1. triclinic NiAl16Hf7O40 (nickel aluminum hafnium oxide) (P1): r2SCAN0 density ρ 5.63 g/cm3, formation energy with respect to competing phases 136 meV/atom
2. Ca2GeSe4 (Pnma): r2SCAN+rVV10 ΔE_f -1.45 eV/atom
3. Heusler SnCaLi2: r2SCAN volume 20.7 Å³ per atom
4. monoclinic NaZnIn2P3O12 (C2/c): r2SCAN ΔE_f -2.26 eV/atom